DFT results

Nb21S8 in I4/m, at 600 K by r2SCAN → median v$_g$ of heat-carrying phonons along the κ$_{max}$ direction 2.2 km s⁻¹, τ$_{median}$ of heat carriers along the axis of largest κ 5.0 ps